DFT results

| formula | symmetry | functional | computed band-gap energy [eV] |
|---|---|---|---|
| Mo1 O6 Sb2 | Aea2, orthorhombic | HSE06 | 2.6 |
| Al2 Te5 | I4/m, tetragonal | HSE06 | 1.8 |
| Ag3 Na1 Se6 Ti2 | P1, triclinic | HSE06 | 1.1 |
| BOF | Pbca | GW (G0W0@r²SCAN) | 13.4 |